r²SCAN run on Cu2RhS4 [Imma, orthorhombic] finished: nearest neighbours (Cu–S) = 2.26 Å, nearest neighbours (Rh–S) = 2.35 Å
r2SCAN+rVV10 run on K3CeTm3S8 [R-3m, rhombohedral] finished: nearest neighbours (Tm–S) = 2.70 Å, nearest neighbours (Ce–S) = 2.73 Å, nearest neighbours (K–S) = 3.17 Å
r²SCAN run on SrSc2In3 [P4/mmm] finished: nearest neighbours (Sc–In) = 3.08 Å, nearest neighbours (Sr–In) = 3.48 Å
r²SCAN run on Sc2ZrZn9 [R-3m, rhombohedral] finished: nearest neighbours (Zn–Zn) = 2.54 Å, nearest neighbours (Sc–Zn) = 2.94 Å, nearest neighbours (Zr–Zn) = 3.00 Å
r²SCAN run on Y4RhSe3 [Cmmm, orthorhombic] finished: nearest neighbours (Y–Rh) = 2.75 Å, nearest neighbours (Y–Se) = 2.89 Å
r²SCAN run on BaAg3Ga [Fmm2, orthorhombic] finished: nearest neighbours (Ag–Ga) = 2.62 Å, nearest neighbours (Ba–Ag) = 3.45 Å
r²SCAN run on Na2LuF6 [P1, triclinic] finished: nearest neighbours (F–F) = 2.04 Å, nearest neighbours (Lu–F) = 2.17 Å, nearest neighbours (Na–F) = 2.26 Å
r²SCAN run on MoSi2-type FeAl2 [I4/mmm] finished: nearest neighbours (Fe–Al) = 2.49 Å
r²SCAN run on Li2Mg8Ni [C2/m, monoclinic] finished: nearest neighbours (Mg–Ni) = 2.64 Å, nearest neighbours (Li–Mg) = 2.81 Å
r²SCAN run on La2Co3 [Fdd2, orthorhombic] finished: nearest neighbours (Co–Co) = 2.33 Å, nearest neighbours (La–Co) = 2.83 Å
r²SCAN run on TiVCrMn [P4mm, tetragonal] finished: nearest neighbours (V–Cr) = 2.56 Å, nearest neighbours (V–Mn) = 2.57 Å, nearest neighbours (Ti–Cr) = 2.67 Å
r2SCAN+U run on K3WF7 [Cm, monoclinic] finished: nearest neighbours (W–F) = 2.01 Å, nearest neighbours (K–F) = 2.52 Å